Computed values

At the r2SCAN on r2SCAN+rVV10 geometries level, the reaction Al-O + H2S → Al-SH + H-O of one molecule with one Al-O bond in amorphous Al2O3 network (breaking one 1.77 Å bond, chosen for its low saddle-point energy, between an attacked Al with 4 O ligands and a leaving O linking 3 Al at 91° and 138° to the bond) (remark: barely checked against measurements; a learned potential made the glass; other bonds change too; probably about 0.2 eV too low, to judge by coupled cluster on molecules; the search is unsure in glasses with a metal; the attacked bond doesn't fully break) shows an E(TS) − E(free molecule) − E(empty glass) of 1.25 eV and a barrier to reaction from the molecule's energetically most favourable state beside the bond of 0.36 eV. At the rev-vdW-DF2//r2SCAN+rVV10 level, the reaction Hf(NMe2)4 → C8H23HfN4* + H* (by C-H scission, on the surface's metal atoms; Hf(NMe2)4 = tetrakis(dimethylamido)hafnium) at a full inhibitor layer of 3-hexyne (bound by hexyne → C6H9* + ½ H2; 2.8 per nm²) on clean TiN(100) (in-plane cell area 1.78 nm²) (remark: not checked against measurements; from a constrained structure, not a true saddle) shows an ETS relative to the separated reactants of 1.03 eV and an increase in TS energy caused by the inhibitor, relative to the uninhibited surface, each at its best site of 2.53 eV. At the r2SCAN+rVV10 level, the reaction TaCl5 → TaCl4* + Cl* at a full inhibitor layer of aniline (bound by aniline → C6H6N* + ½ H2; 5.4 per nm²), less one molecule per cell, on pristine Cu(111) (in-plane cell area 1.48 nm²) (remark: not checked against measurements; from a constrained structure, not a true saddle; the top may be a constrained point on the way into the layer) shows an ETS relative to the separated reactants of 1.30 eV, a ΔE‡ (from the adsorbed state) of 1.77 eV and an increase in TS energy caused by the inhibitor, relative to the uninhibited surface, each at its best site of 2.71 eV. According to optB88-vdW//r2SCAN+rVV10, the reaction O-H* + Ru(EtCp)2 → O-Ru(EtCp)* + EtCpH (Ru(EtCp)2 = bis(ethylcyclopentadienyl)ruthenium) at a full inhibitor layer of 1,3-dimethylimidazol-2-ylidene (bound by IMe + H* → C5H9N2*; 0.7 per nm²) on methylated amorphous SiO2 (a model of SiOCH), with 2.8 Si-CH3 and 1.4 OH per nm² (1.45 nm² cell) (remark: not checked against measurements; one patch of a glass that a learned potential made; the slab may have a lower form) has an ETS relative to the separated reactants of 1.06 eV, a ΔE‡ (from the adsorbed state) of 2.21 eV, an increase in TS energy caused by the inhibitor, relative to the uninhibited surface, each at its best site of 0.25 eV, a reaction energy from the separated reactants to the adsorbed products of 0.12 eV and a reaction energy from the separated reactants to the separated products of 1.74 eV.